DFT results

Calculations on 2H-NbSe₂ with optB88-vdW yield a magnetic moment of 0.00 μB per atom. With LDA, we obtain for Ce4NiSb4 (I-42m) a magnetic moment of 0.29 μB per atom. Calculations on tetragonal ordered Mg₀.₈Hg₀.₂S (No. 87) with r2SCAN+rVV10 yield a magnetic moment of 0.00 μB per atom. Calculations on trigonal Sr₁₀AgO₂₆P₆ (No. 147) with r²SCAN (remark: the magnetic order is undecided) yield a magnetic moment of 0.02 μB per atom. With r2SCAN+rVV10, we obtain for triclinic Te₇O₆F₃₀ (No. 2) a magnetic moment of 0.00 μB per atom. With r2SCAN+U, we obtain for Zn2NiO4 (P4122) a magnetic moment of 0.00 μB per atom. Calculations on monoclinic SnMgK₂O₄ (No. 13) with HSE yield a magnetic moment of 0.00 μB per atom. With r2SCAN+rVV10, we obtain for rhombohedral LaBN₂ (No. 167) a magnetic moment of 0.00 μB per atom. Calculations on triclinic GdKI₄ (No. 2) with r²SCAN (remark: the magnetic order is undecided) yield a magnetic moment of 1.17 μB per atom. With r²SCAN, we obtain for monoclinic Hf₅Mg₂N₈ (No. 12) a magnetic moment of 0.00 μB per atom. Calculations on trigonal Al₂Pd₂Ir₃Zr₂RbAs₂ (No. 164) with r²SCAN yield a magnetic moment of 0.00 μB per atom. Calculations on LiCaZnSiC6 (Cm) with r²SCAN yield a magnetic moment of 0.00 μB per atom. Calculations on orthorhombic BeZn₂S₃ (No. 36) with HSE yield a magnetic moment of 0.00 μB per atom. Calculations on orthorhombic Fe₈NiTe₈ (No. 35) with r²SCAN yield a magnetic moment of 0.00 μB per atom. Calculations on orthorhombic Ge₂MoO₆ (No. 60) with r2SCAN+U yield a magnetic moment of 0.00 μB per atom. With r2SCAN+rVV10, we obtain for orthorhombic TaCoTe₂ (No. 53) a magnetic moment of 0.00 μB per atom. Calculations on orthorhombic Co₂CaSi₂ (No. 62) with r²SCAN yield a magnetic moment of 0.00 μB per atom. With r²SCAN, we obtain for La12NiBi6Se5 (C2/m) (remark: the magnetic order is undecided) a magnetic moment of 0.00 μB per atom. With r2SCAN+rVV10, we obtain for monoclinic AlBeCsTe₃ (No. 15) a magnetic moment of 0.00 μB per atom. Calculations on triclinic TlCu₃Ni₃GaP₈O₂₈ (No. 1) with r2SCAN+U (remark: the magnetic order is undecided) yield a magnetic moment of 0.02 μB per atom. Calculations on Cd3(CO3)2 (P-1) with r²SCAN yield a magnetic moment of 0.00 μB per atom. Calculations on rhombohedral Nb₄NaC₂N₃ (No. 166) with r²SCAN yield a magnetic moment of 0.00 μB per atom. With r2SCAN+rVV10, we obtain for GeWO4 (C2/m) a magnetic moment of 0.00 μB per atom. Calculations on triclinic Mo₅OsLa₄O₂₄ (No. 1) with r2SCANh (remark: the magnetic order is undecided) yield a magnetic moment of 0.06 μB per atom.